With r²SCAN+rVV10, we obtain for C₂₄H₂₀N₂O₆ (space group P-1) an elastic constant (C24) of 1.8 GPa, an elastic constant (C25) of 2.2 GPa, an elastic constant (C26) of 1.7 GPa, an elastic constant (C34) of 2.4 GPa, an elastic constant (C35) of -4.8 GPa and an elastic constant (C36) of -4.5 GPa.

Calculations on Br₅GeMnRb (space group C2/c) with r²SCAN+U+rVV10 yield a volume of 33.5 Å³ per atom.